We ran PBEsol on chlorine on the sulfur site in sulvanite-type copper tantalum sulfide in P4̄3m (6.25% Cl doping) and found that its lattice parameter a is 5.445 Å, its avg. dopant–NN distance (4 neighbors) is 2.648 Å and its volumetric strain based on volume per atom is 0.470 %.